Within SevenNet-l3i5+D3(BJ) (machine-learned potential), CNb2STe [P3m1] (remark: without LO-TO splitting) is found to have a highest Γ-point phonon frequency of 576 cm-1.
Within PBEsol, In substituting for Ge in SrPdCuGe2 [I-4m2] (1 in 10) is found to have a density of electronic states g(E) within roughly 0.4 eV on either side of the Fermi level of 0.436 states/eV per atom.